First-principles data

Calculations on BiInAg9Au (Pm, No. 6) with MACE-MPA-0 (machine-learned potential) yield a compression modulus of 70 GPa.
With PET-MAD-S 1.6 (machine-learned potential), we obtain for Pd2BaPGe (P4mm, No. 99) a compression modulus of 72 GPa.